{"compound": "orthorhombic MgZnS2", "space_group": "Pna2_1", "method": "r²SCAN+rVV10", "formation energy per atom [eV atom⁻¹]": -1.30}
{"compound": "cubic In3AlAs4", "space_group": "P-43m", "method": "r²SCAN+rVV10", "formation energy per atom [eV atom⁻¹]": -0.41}
{"compound": "MgIn2O4", "space_group": "P4122", "method": "r²SCAN+rVV10", "cell volume per atom [A^3/atom]": 12.4}
{"compound": "trigonal silver carbonate", "space_group": "P31c", "method": "r²SCAN", "energy of the self-trapped hole level above the valence band maximum [eV]": 0.67, "self-trapped hole (STH) binding energy [eV]": 0.111}
{"compound": "tetragonal MnGa2", "space_group": "P4/mmm", "method": "r²SCAN+rVV10", "energy relative to the most stable decomposition products [meV atom⁻¹]": 23, "cohesive energy [eV atom⁻¹]": 3.35, "N(EF) [per eV per atom]": 0.31}
{"compound": "orthorhombic Ca2CrO4", "space_group": "Pbca", "system": "(103) surface plane", "method": "r²SCAN+U", "E_surf [J m⁻²]": 1.14}
{"compound": "Mg2Ga2Se2S3", "space_group": "P-3m1", "method": "r²SCAN+U, scaled to measurement", "Eem(Mn²⁺) from r²SCAN+U [eV]": 1.69}
{"compound": "tetragonal Ba3Ga2O6", "space_group": "I4/mmm", "system": "gap: HSE06, wavelength: 589, thickness: 500", "method": "r²SCAN with independent particles and HSE06's gap, at long wavelengths", "static refractive index in the independent-particle approximation": 1.98, "IPA birefringence Δn(0) in the static limit": 0.056}
{"compound": "orthorhombic CsLuZnSe3", "space_group": "Cmcm", "system": "(130) surface plane", "method": "r²SCAN+rVV10", "E_surf [J m⁻²]": 0.44}
{"compound": "monoclinic Y15Ge16VO56", "space_group": "Cm", "method": "HSE06", "calculated bandgap energy [eV]": 3.78}
{"compound": "tetragonal Ga2GeS", "space_group": "I-42d", "system": "(110) surface plane", "method": "r²SCAN+rVV10", "E_vac − E_VBM [eV]": 5.14}
{"compound": "monoclinic CsInI2", "space_group": "P2_1/m", "method": "HSE06", "calculated Eg^dir [eV]": 3.52, "calculated E_gap with SO coupling [eV]": 3.21}